Simulation summary

We ran PBEsol+DMFT on the (110) surface of Hf3Mn2Ag (space group No. 123) (4.4 Å film) and found that its largest persistent d-electron local moment in the paramagnet is 1.156 Bohr magnetons, its maximum equal-time d-shell moment is 2.248 Bohr magnetons and its quasiparticle mass renormalization is 1.923. When Ru7Co3 (space group No. 187) is calculated with PBEsol+DMFT, the largest persistent d-electron local moment in the paramagnet is 0.567 Bohr magnetons and the maximum equal-time d-shell moment is 1.606 Bohr magnetons. We ran PBEsol+DMFT on MnHgTe2 (space group No. 166) and found that its largest persistent d-electron local moment in the paramagnet is 3.181 Bohr magnetons and its maximum equal-time d-shell moment is 3.401 Bohr magnetons. When the (101) surface of NaFeP (space group No. 129) (16.4 Å film) is calculated with PBEsol+DMFT, the largest persistent d-electron local moment in the paramagnet is 1.409 Bohr magnetons, the maximum equal-time d-shell moment is 2.050 Bohr magnetons and the quasiparticle mass renormalization is 2.623. When Co substituting for Al (next to 8 Al and 4 Mn) in Mn5Al8 (space group R3m) (1 in 16) is calculated with PBEsol+DMFT, the largest persistent d-electron local moment in the paramagnet is 1.046 Bohr magnetons and the maximum equal-time d-shell moment is 2.208 Bohr magnetons. We ran PBEsol+DMFT on an Ag-for-Li substitution in LiLa2FeO6 (space group No. 148) (1 in 4) (remark: not the ground state) and found that its largest persistent d-electron local moment in the paramagnet is 2.953 Bohr magnetons and its maximum equal-time d-shell moment is 3.203 Bohr magnetons. When K3CrH6 (space group No. 225) is calculated with PBEsol+DMFT, the largest persistent d-electron local moment in the paramagnet is 3.305 Bohr magnetons and the maximum equal-time d-shell moment is 3.480 Bohr magnetons. When the (100) surface of LaRhGa (space group No. 129) (6.4 Å film) is calculated with PBEsol+DMFT, the largest persistent d-electron local moment in the paramagnet is 0.041 Bohr magnetons, the maximum equal-time d-shell moment is 1.204 Bohr magnetons and the quasiparticle mass renormalization is 1.023. We ran PBEsol+DMFT on the (110) surface of CrIrGa2 (space group Fm-3m) (8.5 Å film) and found that its largest persistent d-electron local moment in the paramagnet is 3.827 Bohr magnetons and its maximum equal-time d-shell moment is 4.001 Bohr magnetons. When a neutral Fe vacancy defect (site 1 of 3) in Mn2Fe3Ga3 (space group No. 47) (32-atom cell) is calculated with PBEsol+DMFT, the largest persistent d-electron local moment in the paramagnet is 2.963 Bohr magnetons and the maximum equal-time d-shell moment is 3.258 Bohr magnetons. When the (010) surface of CrIr5 (space group No. 65) (5.7 Å film) is calculated with PBEsol+DMFT, the largest persistent d-electron local moment in the paramagnet is 0.677 Bohr magnetons, the maximum equal-time d-shell moment is 2.099 Bohr magnetons and the quasiparticle mass renormalization is 1.203. When a neutral Te vacancy defect (3-fold site) in Cr4AlTe8 (space group No. 216) (26-atom cell) is calculated with PBEsol+DMFT, the largest persistent d-electron local moment in the paramagnet is 3.784 Bohr magnetons and the maximum equal-time d-shell moment is 3.942 Bohr magnetons. When the (110) surface of ScMnRh2 (space group No. 225) (8.7 Å film) is calculated with PBEsol+DMFT, the largest persistent d-electron local moment in the paramagnet is 4.031 Bohr magnetons and the maximum equal-time d-shell moment is 4.121 Bohr magnetons. We ran PBEsol+DMFT on Ba2V2O5 (space group No. 123) and found that its largest persistent d-electron local moment in the paramagnet is 1.292 Bohr magnetons and its maximum equal-time d-shell moment is 1.967 Bohr magnetons. When FePd6Hg (space group P4/mmm) is calculated with PBEsol+DMFT, the largest persistent d-electron local moment in the paramagnet is 3.017 Bohr magnetons and the maximum equal-time d-shell moment is 3.123 Bohr magnetons. We ran PBEsol+DMFT on alpha-nickel molybdate and found that its largest persistent d-electron local moment in the paramagnet is 1.833 Bohr magnetons and its maximum equal-time d-shell moment is 1.887 Bohr magnetons.